Simulation summary

a-Ta2O5 (4.7 OH/nm²), O atom (bonded to Mo) of intact adsorbed MoO2Cl2, coverage 0.79 × 10¹⁴ cm⁻² by r²SCAN+rVV10 (remark: one small patch, and a learned potential made the glass; the surface is metastable, as it has a lower form) → bond length O-Mo 1.66 Å, height above the adsorbate-free surface's top heavy atom 0.6 Å